Si₅C₄Ge (space group Cm), +1.6% (001) biaxial strain; PBEsol; longest distance from Ge to its first shell of neighbours: 2.303 Å; strain normal to the (001) plane: -0.982 %
Ru₂Cl₃Br₃ (space group Amm2), ε_[100] = +3%, uniaxial; rev-vdW-DF2; volume: 25 Å³ per atom